Sc4GeS3 [I4/mmm, tetragonal]
functional: r2SCAN
magnetic moment: 0.00 μB/atom

Cs2NaMoCl6 double perovskite
functional: r²SCAN+U+rVV10
E_f: -1.95 eV/atom

Al2VO4 (aluminum vanadium oxide) [C2/m, monoclinic]
functional: r²SCAN+U
largest atom-resolved magnetic moment: 2.17 μ_B
magnetization: 0.00 T
energy gain of the FM state over the most stable alternative spin configuration: -237 meV per magnetic atom

KFeCrV2O8(OH) [P21/m, monoclinic]
functional: HSE06
theoretical E_gap: 2.37 eV

Hf3BN5 [P2/m, monoclinic]
functional: r2SCAN
D_calc: 9.86 g/cm^3
energy relative to competing phases: 112 meV atom⁻¹
cohesive energy: 7.12 eV/atom
total DOS at the Fermi energy: 0.08 per eV per atom

TaIrSi [Pnma]
functional: r²SCAN+rVV10
magnetic moment: 0.00 μB/atom

CuNiF8 (copper nickel fluoride) [P2/c, monoclinic]
functional: r2SCAN
average volume per atom: 11.1 Å3/atom

Ag2Bi2O3 (silver bismuth oxide) [P1, triclinic]
functional: r²SCAN+rVV10
average volume per atom: 17.7 Å3/atom

FeScTaO5 (iron scandium tantalum oxide) [P-1, triclinic]
functional: r²SCAN+U
E_f: -3.01 eV/atom

La6VN (lanthanum vanadium nitride) [P-1, triclinic]
functional: r2SCAN
E_f: -0.28 eV/atom

intermetallic Ta2Re2OsIn [P-3m1, trigonal]
functional: r2SCAN
average volume per atom: 16.3 Å3/atom

FeRhO3 (iron rhodium oxide) [P63/mmc, hexagonal]
functional: PBE0
E_f: -1.35 eV/atom

ScNbF7 (scandium niobium fluoride) [Imm2, orthorhombic]
functional: r²SCAN+rVV10
D_calc: 3.69 g/cm^3
energy relative to competing phases: 3 meV atom⁻¹
cohesive energy: 5.63 eV/atom

β-C2S [P21/c, monoclinic], (100) surface plane
functional: r2SCAN
ionization potential (IP): 6.10 eV

Bi2IrSe5 (bismuth iridium selenide) [P-1, triclinic]
functional: r²SCAN+rVV10
E_f: -0.38 eV/atom

PrPtSi (praseodymium platinum silicide) [P-6m2, hexagonal], spin-restricted
functional: r2SCAN
average volume per atom: 21.9 Å3/atom

Sr4Ru2WO12 [R-3]
functional: r2SCAN
largest atom-resolved magnetic moment: 1.31 μ_B
magnetization: 0.00 T
energy gain of the FM state over the most stable alternative spin configuration: -49 meV per magnetic atom

CuRh(SO4)2 [C2/m], (10-1) surface
functional: r2SCAN
surface energy per unit area: 0.36 J/m²

Al2ZrO5 (aluminum zirconium oxide) [Pmmn, orthorhombic]
functional: r2SCAN
shear modulus μ: 91 GPa
tensile modulus: 230 GPa

Mn2SiC [P63/mmc, hexagonal]
functional: r2SCAN
magnetic moment: 0.00 μB/atom

Ti5B4S3 [P-6m2]
functional: PBEsol
shear modulus μ: 172 GPa
tensile modulus: 403 GPa

Nd2CuAlO6 (neodymium copper aluminum oxide) [P21/c, monoclinic]
functional: r2SCAN
bulk modulus K: 174 GPa

Cr3Fe3BP2 [P-62m, hexagonal], double counting: fixed, bands: r2scan, kelvin: 600
functional: r²SCAN+DMFT at 600 K with a fixed double counting
proportion of states on the magnetic ions at the poorer edge of the DMFT band gap, defined as 0 if the gap is absent or set by a broad band: 0.00 %

NaFeAs (sodium iron arsenide) [P4/nmm, tetragonal]
functional: r2SCAN
D_calc: 4.51 g/cm^3
energy relative to competing phases: -61 meV atom⁻¹
cohesive energy: 3.28 eV/atom

La2CuNiO5 (lanthanum copper nickel oxide) [C2/c, monoclinic]
functional: r²SCAN+U
shear modulus μ: 41 GPa
tensile modulus: 110 GPa

Al2V2O7 (aluminum vanadium oxide) [P-1, triclinic], spin-restricted
functional: r2SCAN
shear modulus μ: 127 GPa
tensile modulus: 318 GPa

Zr6AlGe (zirconium aluminum germanide) [Fm-3m, cubic]
functional: r2SCAN
magnetic moment: 0.00 μB/atom

BaSrZrO4 (barium strontium zirconium oxide) [P-31m, trigonal]
functional: r2SCAN
average volume per atom: 16.7 Å3/atom

TlNiInI6 (thallium nickel indium iodide) [P21/c, monoclinic]
functional: r²SCAN+U
D_calc: 4.55 g/cm^3
energy relative to competing phases: 22 meV atom⁻¹

Ag2VCO2F6 [P-1, triclinic], (1-11) surface plane
functional: r2SCAN
surface energy per unit area: 0.13 J/m²

NiAlGe2 (nickel aluminum germanide) [Cmmm, orthorhombic]
functional: r2SCAN
E_f: -0.31 eV/atom

LiAlO2 (lithium metaaluminate) [I-42d, tetragonal]
functional: HSE06
theoretical direct band gap: 7.15 eV